Simulation summary

delta-FeAl3Si2 (Pbcn) was studied in r2SCAN, where its net moment equals 0.0 μB/atom.
Within r2SCAN+rVV10, galena (lead(II) sulfide) is found to have a density of 7.58 g/cm³ and a cohesive energy of 3.76 eV/atom. Measurements on it find a density of 7.6 g/cm³ (cubic, 298 K) and a cohesive energy of 2.97 eV per atom.
Within PBEsol, MgCuZn3 (P1) is found to have a density of 6.52 g/cm³ and a states at Fermi level of 0.26 per eV per atom.
ZnCoSe2 (P-4m2) was studied in r2SCAN+rVV10, where its bulk modulus equals 67 GPa.
The (10-10) surface of Mn3Pd (P63/mmc) was studied in r2SCAN, where its surface energy equals 1.6 J/m2.
CdGa6GeAs8 (F-43m) (temperature: 300, doping: 20) was studied in scattering in proportion to the density of states in r2SCAN with spin-orbit coupling, where its Seebeck coefficient with 10²⁰ electrons per cm³ at 300 K, with scattering in proportion to the density of states equals -67 μV/K and its Seebeck coefficient with 10²⁰ holes per cm³ at 300 K, with scattering in proportion to the density of states equals 14 μV/K.
Within r2SCAN+rVV10, the K5NaHg3PbSn2(013) surface (Ama2) is found to have a surface energy of 0.4 J/m2.
C3Sb4 (P-1) was studied in r2SCAN+rVV10, where its energy of formation equals 0.0 eV/atom.